Compound	Symmetry	System	Method	Remark	Result	measured
SnAl<sub>2</sub>Pd<sub>9</sub>	#164	-	SCAN	-	calculated band gap 0.00 eV	-
MoVSi2	P2/m	-	r²SCAN	-	volume 13.5 Å³ per atom	-
Ru<sub>3</sub>V	#194	-	r²SCAN	-	density of states within about 0.2 eV of the Fermi level 1.322 states/eV per atom	-
half-Heusler MgPtSb	F-43m	+1% biaxial strain in the (110) plane, other dimensions held	PET-OMat-S (machine-learned potential)	without LO-TO splitting	highest zone-center phonon frequency 218 cm⁻¹	-
AuAgLaMg	#160	-	N12	-	volume 23.3 Å³ per atom	-
TiZr<sub>2</sub>TaN<sub>4</sub>	#25	-	GGA-PBEsol	-	bulk modulus 291 GPa	-
1T-TiTe2	P-3m1	-	r2SCAN+D3(BJ)-ATM	-	density of states within about 0.2 eV of the Fermi level 0.429 states/eV per atom; mean Fermi velocity 3.908 10⁵ m/s	-
CuPt<sub>2</sub>Hf	#123	-	optB88-vdW	-	density of states within about 0.2 eV of the Fermi level 0.632 states/eV per atom; mean Fermi velocity 3.561 10⁵ m/s	-
ilmenite-type zinc metasilicate	#148	-2.25% uniaxial strain along [1-100]	HSE	-	lattice constant c 13.89 Å; density 5.281 g/cm³; mean distance to the nearest neighbour 1.800 Å; shortest distance from Si to its first shell of neighbours 1.752 Å; longest distance from Si to its first shell of neighbours 1.813 Å; mean transverse strain 0.724 %	unstrained ZnSiO3 (ilmenite, R-3): a = 4.746, c = 13.757 Å, density 5.253 g/cm³ (X-ray density, powder X-ray diffraction)
CoSi (cobalt monosilicide)	#71	+1.12% shear strain between [010] and [001]	MACE-MPA-0 (machine-learned potential)	-	lowest optical phonon at the zone centre (negative if imaginary) 109.2 cm⁻¹	-
AlLa<sub>2</sub>Te	#123	-	r²SCAN	-	calculated band gap 0.00 eV	-
NbTiAl10	P312	-	HSE	-	volume 16.1 Å³ per atom	-
MgGa2GeN4	Pmm2	-	HSE	-	calculated band gap 2.29 eV	-
HgGaAlTe2Se2	C2	-	GGA-PBEsol	-	calculated band gap 0.98 eV	-
Y4AgGa	P4/mmm	-	SCAN+rVV10	-	density of states within about 0.2 eV of the Fermi level 1.238 states/eV per atom	-
fcc calcium metal	-	-	GW (G₀W₀@PBEsol)	-	density of states within about 0.2 eV of the Fermi level 1.095 states/eV per atom; mean Fermi velocity 5.339 10⁵ m/s	-